Simulation summary

amorphous Si59Al29Y12 oxynitride with 20% N; a learned potential; density 2.953 g/cm³; number density 77.33 atoms/nm³; mean coordination of the cations 4.358
amorphous Si59K30Mg11 oxide; r2SCAN+rVV10 (remark: a learned potential made the glass); density 2.347 g/cm³; Young's modulus 48.3 GPa; mean coordination of the cations 4.87; mean bond length 2.186 Å; formation energy -2.85 eV/atom
amorphous Al55B26Si19 oxynitride with 5% N; r2SCAN+rVV10 (remark: a learned potential made the glass); density 2.687 g/cm³; Young's modulus 97.4 GPa; mean coordination of the cations 4.03; mean bond length 1.692 Å; formation energy -2.85 eV/atom
amorphous Ta50Bi37Ti13 oxide; r2SCAN+rVV10 (remark: a learned potential made the glass); density 7.697 g/cm³; Young's modulus 75.1 GPa; mean coordination of the cations 5.66; mean bond length 2.098 Å; formation energy -2.56 eV/atom
amorphous Ta80Ge20 oxide; r2SCAN+rVV10 (remark: a learned potential made the glass); density 6.898 g/cm³; Young's modulus 88.9 GPa; mean coordination of the cations 5.37; mean bond length 1.925 Å; formation energy -2.79 eV/atom
amorphous 79.3SiO2·7.3B2O3·4.5Al2O3·8.9TiO2; r2SCAN+rVV10 (remark: a learned potential made the glass); density 2.320 g/cm³; Young's modulus 63.0 GPa; mean coordination of the cations 3.90; mean bond length 1.624 Å; formation energy -2.94 eV/atom
amorphous 41.8B2O3·58.2SiO2; r2SCAN+rVV10 (remark: a learned potential made the glass); density 1.997 g/cm³; Young's modulus 31.4 GPa; mean coordination of the cations 3.40; mean bond length 1.487 Å; formation energy -2.71 eV/atom
amorphous Fe74Co5P21; DFT-r2SCAN (remark: a learned potential made the glass); density 7.177 g/cm³; mean coordination 12.4; mean bond length 2.563 Å; formation energy -0.123 eV/atom
amorphous Co64Mo15Ge7B14; DFT-r2SCAN (remark: a learned potential made the glass); density 8.809 g/cm³; mean coordination 12.1; mean bond length 2.497 Å; formation energy 0.0843 eV/atom
amorphous Al69Y31 oxynitride with 30% N; r2SCAN+rVV10 (remark: a learned potential made the glass); density 3.771 g/cm³; Young's modulus 138 GPa; mean coordination of the cations 4.68; mean bond length 2.015 Å; formation energy -2.79 eV/atom
amorphous Ge21S79; a learned potential; density 2.269 g/cm³; number density 33.67 atoms/nm³; mean coordination 2.426
amorphous 32.4Ta2O5·52.9SiO2·14.7La2O3; a learned potential; density 5.410 g/cm³; number density 67.11 atoms/nm³; mean coordination of the cations 5.371
amorphous 68.2SiO2·17.6B2O3·7.1BaO·7.1GeO2; r2SCAN+rVV10 (remark: a learned potential made the glass); density 2.507 g/cm³; Young's modulus 48.0 GPa; mean coordination of the cations 3.93; mean bond length 1.718 Å; formation energy -2.79 eV/atom
amorphous 68.6ZrO2·18.3Bi2O3·13TiO2; r2SCAN+rVV10 (remark: a learned potential made the glass); density 6.565 g/cm³; Young's modulus 106 GPa; mean coordination of the cations 6.23; mean bond length 2.178 Å; formation energy -2.98 eV/atom
amorphous B0.53Y0.23Si0.19Al0.05O0.748N0.564; r2SCAN+rVV10 (remark: a learned potential made the glass); density 3.211 g/cm³; Young's modulus 97.8 GPa; mean coordination of the cations 4.07; mean bond length 1.848 Å; formation energy -2.19 eV/atom
amorphous Ge22Te28Se50; r2SCAN+rVV10 (remark: a learned potential made the glass); density 4.627 g/cm³; Young's modulus 14.6 GPa; mean coordination 2.47; mean bond length 2.477 Å; formation energy -0.0936 eV/atom
amorphous Ge20As40Se40; a learned potential; density 4.387 g/cm³; number density 34.72 atoms/nm³; mean coordination 2.819
amorphous Ge28Sb42Se30; r2SCAN+rVV10 (remark: a learned potential made the glass); density 5.481 g/cm³; Young's modulus 34.5 GPa; mean coordination 3.07; mean bond length 2.655 Å; formation energy -0.00562 eV/atom
amorphous 67.5SiO2·27.8B2O3·4.6Li2O; r2SCAN+rVV10 (remark: a learned potential made the glass); density 2.088 g/cm³; Young's modulus 46.6 GPa; mean coordination of the cations 3.58; mean bond length 1.557 Å; formation energy -2.77 eV/atom
amorphous 76.5SiO2·10.5La2O3·9.9B2O3·3.1Y2O3; r2SCAN+rVV10 (remark: a learned potential made the glass); density 3.257 g/cm³; Young's modulus 64.6 GPa; mean coordination of the cations 4.46; mean bond length 1.888 Å; formation energy -3.08 eV/atom
amorphous Si0.54B0.46O1.493N0.185; r2SCAN+rVV10 (remark: a learned potential made the glass); density 2.097 g/cm³; Young's modulus 53.1 GPa; mean coordination of the cations 3.51; mean bond length 1.537 Å; formation energy -2.53 eV/atom
amorphous Ge37Sb32Te26Se5; r2SCAN+rVV10 (remark: a learned potential made the glass); density 5.667 g/cm³; Young's modulus 33.5 GPa; mean coordination 3.14; mean bond length 2.704 Å; formation energy 0.0892 eV/atom
amorphous Ge23As29Te9Se39; r2SCAN+rVV10 (remark: a learned potential made the glass); density 4.572 g/cm³; Young's modulus 20.8 GPa; mean coordination 2.75; mean bond length 2.459 Å; formation energy -0.0603 eV/atom
amorphous 60ZrO2·40SiO2; r2SCAN+rVV10 (remark: a learned potential made the glass); density 4.068 g/cm³; Young's modulus 100 GPa; mean coordination of the cations 5.27; mean bond length 1.968 Å; formation energy -3.34 eV/atom
amorphous Zr55Cu25Al20; DFT-r2SCAN (remark: a learned potential made the glass); density 6.277 g/cm³; mean coordination 12.1; mean bond length 2.988 Å; formation energy -0.162 eV/atom
amorphous Fe65Al20B15; DFT-r2SCAN (remark: a learned potential made the glass); density 6.324 g/cm³; mean coordination 12.2; mean bond length 2.525 Å; formation energy -0.0400 eV/atom
amorphous Ge9Te53S38; r2SCAN+rVV10 (remark: a learned potential made the glass); density 4.535 g/cm³; Young's modulus 17.8 GPa; mean coordination 2.30; mean bond length 2.520 Å; formation energy 0.0210 eV/atom
amorphous 34.2Ga2O3·40.3SiO2·25.5WO3; r2SCAN+rVV10 (remark: a learned potential made the glass); density 4.305 g/cm³; Young's modulus 58.0 GPa; mean coordination of the cations 4.38; mean bond length 1.801 Å; formation energy -2.30 eV/atom
amorphous Ge27Te51Se22; r2SCAN+rVV10 (remark: a learned potential made the glass); density 5.067 g/cm³; Young's modulus 19.5 GPa; mean coordination 2.60; mean bond length 2.587 Å; formation energy -0.0166 eV/atom
amorphous Co83Mo6B11; DFT-r2SCAN (remark: a learned potential made the glass); density 8.736 g/cm³; mean coordination 12.4; mean bond length 2.476 Å; formation energy 0.102 eV/atom
amorphous Co68Mo10P22; DFT-r2SCAN (remark: a learned potential made the glass); density 8.238 g/cm³; mean coordination 11.9; mean bond length 2.511 Å; formation energy -0.110 eV/atom
amorphous 33.3La2O3·48ZrO2·18.7TiO2; r2SCAN+rVV10 (remark: a learned potential made the glass); density 5.810 g/cm³; Young's modulus 110 GPa; mean coordination of the cations 6.62; mean bond length 2.308 Å; formation energy -3.70 eV/atom